Computed values

DFT-LDA predicts that In3V3N8 [Pm] (+3.6% biaxial strain in the (001) plane) has a conduction-band effective mass of 0.92 m₀.
r2SCAN meta-GGA gives CuAu-ordered AlGaN2 [P-4m2] a conduction-band effective mass of 0.25 m₀.